Task: estimate the DFT-r2SCAN result for BaCuO6Se2 [C2/c].
Answer: closest Se–O contact distance 1.68 Å, closest Cu–O contact distance 1.91 Å and closest Ba–O contact distance 2.73 Å

Q: What does r²SCAN+rVV10 give for CuIn5S4Se4 [P-42m]?
A: The closest Cu–S contact distance is 2.31 Å, the closest In–S contact distance is 2.45 Å and the closest In–Se contact distance is 2.60 Å.